Computed values

Q: What does r2SCAN+rVV10 give for Pm-3m CoAl(111) on R-3m KSmS2(0001), fit 4 (remark: this method failed a lab check: work of separation)?
A: The work of separation W_sep is 0.387 J m-2.

Q: What does r2SCAN+rVV10 give for corundum-type Cr₂O₃ (011̄2) deposited on cubic MgS (100)?
A: The work of separation W_sep is 2.14 J m-2, the minimum interfacial distance is 2.03 Å and the interface dipole potential is 0.347 eV.

Task: estimate the r2SCAN+rVV10 result for tetragonal Zr₂Ni (211) deposited on cubic Pd₃Sn (100).
Answer: work of separation W_sep 4.52 J m-2, minimum interfacial distance 2.53 Å and work function of Zr₂Ni minus that of Pd₃Sn -1.31 eV

Q: What does r2SCAN+rVV10 give for P63/m Si3N4(11-20) on P21/c SrNb2O6(101)?
A: The work of separation W_sep is 1.32 J m-2, the minimum interfacial distance is 1.65 Å and the interface dipole potential is 0.821 eV.